Computed values

With DFT-r2SCAN, we obtain for neutral Va_{La} in CaLa2Cu4Si4 in Immm (33-atom cell, chemical potentials of the pure elements) an energy of formation of 4.74 eV. Calculations on neutral Va_{Ti} (site 3 of 5) in Ti5NbC2N4 in P3m1 (48-atom cell, chemical potentials of the pure elements) with DFT-r2SCAN yield an energy of formation of 3.07 eV. Calculations on neutral Zn_{Ag} (site 1 of 7) in AuAg14Zn in Amm2 (32-atom cell, chemical potentials of the pure elements) with DFT-PBEsol yield an energy of formation of -0.16 eV. With DFT-HSE06, we obtain for neutral Va_{Pt} (site 6 of 7) in Pt11In5 in P2/m (in the platinum-rich limit, using a cell of 32 atoms) (remark: doubtful: it includes the strain energy of another functional's geometry) an energy of formation of 1.30 eV. Calculations on a neutral N-on-C antisite in Cs2FeNiC6N6 in Fm-3m (32-atom cell, from the pure elements) with MACE-MPA-0 (machine-learned potential) yield an energy of formation of -0.17 eV. Calculations on neutral Sr_{i} in SrCaSn in P31m (27-atom cell, chemical potentials of the pure elements) with DFT-PBEsol (remark: doubtful) yield an energy of formation of 2.58 eV. Calculations on a neutral Sn interstitial in Pb6CdSnS8 in P2/m (32-atom cell, from the pure elements) with DFT-PBEsol yield an energy of formation of 2.14 eV. With DFT-PBEsol, we obtain for neutral Rh_{Mn} in TiMnRhSn in F-43m (32-atom cell, chemical potentials of the pure elements) an energy of formation of -0.76 eV.